Simulation summary

[r2SCAN meta-GGA] AgZnSb (C2/m): 5p-projected electron count per Sb site in the occupied bands = 4.2, centroid of the occupied Sb 5p PDOS (EF = 0) = -3.02 eV